Simulation summary

| formula | symmetry | system | method | calculated bandgap energy [eV] |
|---|---|---|---|---|
| hexagonal Sn2InNi3 | P6/mmm | under biaxial strain of +1.5% in the (0001) plane | HSE06 | 0.0 |
| PInO3 | Cmc21 | - | RS-DDH | 4.9 |